Computed values

Bi<sub>2</sub>FeGaO<sub>6</sub> (space group R3) by r²SCAN+U -> lowest zone-center optical phonon frequency 81 cm⁻¹
FeGaTa<sub>4</sub> (space group P4/mcc) by r²SCAN, from the optical spectrum -> Drude plasma frequency 1.65 eV
Ba<sub>2</sub>CoF<sub>14</sub>SrV<sub>2</sub> (space group C2/c) by r²SCAN+U (remark: without scattering by spins) -> r2SCAN+U phonon thermal conductivity in the a direction at 300 K from Boltzmann transport theory 1.08 W/m·K, b-axis lattice thermal conductivity κ<sub>l</sub> at T = 300 K from Boltzmann transport theory at the r²SCAN+U level 1.12 W/m·K, κ<sub>L</sub> along c at 300 K (r2SCAN+U, phonon BTE) 0.90 W/m·K, maximum directional κ<sub>L</sub> at 300 K from the r2SCAN+U phonon Boltzmann transport equation 1.12 W/m·K, κ<sub>l</sub>,avg (300 K, isotopically pure, BTE, r²SCAN+U) 1.03 W/m·K
Hg<sub>4</sub>MgTe<sub>5</sub> (space group I-4m2) by Boltzmann equation in r²SCAN+rVV10 -> average relative linewidth ⟨Γ/ω⟩ at 300 K from the r2SCAN phonon Boltzmann equation 9.86 %
Mg6GaGe2 (space group Immm), pair: Ga Ge by a learned potential -> minimum MLIP antisite pair formation energy (cells relaxed with the MLIP, not with DFT) -0.04 eV, machine-learned potential energy difference, lowest competing ordering minus the given structure, in cells relaxed by that potential and not by DFT (smallest cells, or any size if clearly below that structure) -14 meV per atom
Ba<sub>2</sub>Li<sub>3</sub>N<sub>4</sub>Nb (space group C2/c) by r²SCANh -> cell volume per atom 15.3 Å3/atom
CrNa<sub>2</sub>O<sub>4</sub> (space group Cmcm) by r2SCAN meta-GGA -> net magnetic moment μ 0.00 μB/atom
Cu<sub>2</sub>FeGeS<sub>4</sub> (space group I-42m) by r2SCAN meta-GGA -> formation energy per atom -0.47 eV atom⁻¹
BiP<sub>5</sub> (space group P2<sub>1</sub>/m) by r2SCAN meta-GGA -> net magnetic moment μ 0.00 μB/atom
VFe3Si2 (space group C2/m) by r2SCAN meta-GGA -> formation energy per atom -0.33 eV atom⁻¹
CaAl2O4 (space group P21/c), temperature: 300 by HSE06 hybrid DFT -> proportion of heat-carrying phonon scattering due to 4-phonon interactions at 300 K (Peierls-Boltzmann equation, HSE06 hybrid functional) 16.0 %, phonon mean free path at 50% cumulative lattice thermal conductivity at 300 K (BTE, HSE06) 3.0 nm
AgCuAl2Se4 (space group I-42m) by DD-RSH-CAM with spin-orbit coupling -> calculated band gap 2.27 eV